DFT results

hafnium zirconium tin oxide (HfZrSn2O8) (space group I-4)
functional: DFT (LDA)
average electron effective mass: 0.43 m_e